Compound, Symmetry, Theory, Result
strontium magnesium selenide Sr₂MgSe₃, Immm, RS-DDH, calculated band gap 3.36 eV
TiHf₃S₅Se₃, P3m1, optPBE-vdW, energy of formation -1.54 eV per atom